Calculated properties

Within r2SCAN on r2SCAN+rVV10 geometries, a surface O atom (bonded to 2 Zr, and to Si of the adsorbate; 0.1 Å above the adsorbate-free surface's top heavy atom) beside reacted SiMe3Cl (split into C3H9Si (on O) and Cl (on Zr)) on clean monoclinic ZrO2(001) slab (areal coverage of 0.93 per square nanometer) (remark: the surface is metastable, as it has a lower form; other products may be lower) is found to have an O Bader charge (ground state) of -1.51 e and a q_Bader(O) with the core hole (hole charge included) of -0.89 e. Within DD-PBE0 on HSE06 geometries, the N_O–Ti_Hf pair in monoclinic HfO2 (charge 0, spin 1/2, on the O site with 3 Hf at a mean 2.08 Å, about C1 symmetry, nucleus: N with 1 Ti at 1.95 Å and 2 Hf at 2.16 to 2.22 Å, part of the defect and with the most spin) (remark: this charge is never the stable one) is found to have an isotropic ¹⁴N hfcc of 18.3 MHz, an axial part b of the ¹⁴N hyperfine interaction (A∥ = a_iso + 2b) of 36.1 MHz, an e²Qq/h (¹⁴N) of 6.05 MHz and an integrated spin magnetization in the atom's Voronoi volume of 0.844 electrons.